Compound & Space group & System & Theory & Result \\
\hline
RbAuF4 & Pm-3m & - & r²SCAN & enthalpy of formation -1.91 eV/atom \\
ScTiVH$_7$ & Cmcm & - & r²SCAN & largest atomic magnetic moment 1.30 μ_B; magnetization 0.00 T; absolute value of the spin polarization at E$_F$ 0.0 %; FM stabilisation energy against the most favourable competing order -12.3 meV per magnetic atom \\
CsYMgTe$_2$Se & Cmcm & - & r²SCAN & computed smallest valence-to-conduction band separation at the same k-point 2.26 eV \\
NaCu$_2$InI$_6$ & Pm & - & r²SCAN+rVV10 & mass per unit volume 5.16 g/cm3; decomposition energy (negative if stable) 35 meV per atom; cohesive energy 2.64 eV/atom \\
Fe$_3$CoAl$_2$ & P$\bar{3}$m1 & - & r²SCAN & computed energy band gap 0.00 eV \\
LuAl$_3$Se$_6$ & P$\bar{3}$1m & - & r²SCAN+rVV10 & mass per unit volume 4.78 g/cm3; decomposition energy (negative if stable) 33 meV per atom; cohesive energy 4.44 eV/atom \\
Ba4TiPo3O12 & R3 & - & HSE06 & computed energy band gap 2.59 eV \\
LiSrGaAs2 & P3m1 & - & r²SCAN & V/N 22.9 A^3/atom \\
Rb$_4$CuO$_4$ & Cm & - & r²SCAN & total magnetic moment per atom 0.11 μB/atom \\
LaMnFeSi$_2$ & I$\bar{4}$m2 & - & r²SCAN & largest atomic magnetic moment 3.31 μ_B; magnetization 0.00 T; absolute value of the spin polarization at E$_F$ 0.0 %; FM stabilisation energy against the most favourable competing order -80 meV per magnetic atom \\
V3CrSiB4 & Pmmn & no spin & PBE & shear modulus 212 GPa; Young's modulus E 501 GPa \\
RhSn4 & Pmmn & - & PBE & mass per unit volume 7.62 g/cm3; decomposition energy (negative if stable) 57 meV per atom; cohesive energy 3.88 eV/atom; DOS at the Fermi level 0.47 per eV per atom \\